Computed values

r2SCAN gives Co15Mn2Y2 [R-3m] a magnetic moment of 1.66 μB/atom.

r2SCAN gives MoTiSi4 [Cccm] a magnetic moment of 0.00 μB/atom.

r2SCAN gives Nd2Ca2O3N [R-3m] (remark: 4f moments left out) a magnetic moment of 0.00 μB/atom.

r2SCAN gives HgSr2Ge [Fm-3m] a magnetic moment of 0.00 μB/atom.